Computed values

Zn3Ga2 [P-3m1]; PBEsol; density of states within about 0.2 eV of the Fermi level: 0.318 states/eV per atom
SnPbSi [P-3m1], on the lattice of SnGeSi; r2SCAN; density of states within about 0.2 eV of the Fermi level: 0.310 states/eV per atom
GaAl3N2As2 [P3m1], on the lattice of GaAl3N2P2; HSE06; density of states within about 0.2 eV of the Fermi level: 0.057 states/eV per atom
MgY3O [Pm-3m]; SCAN; density of states within about 0.2 eV of the Fermi level: 0.494 states/eV per atom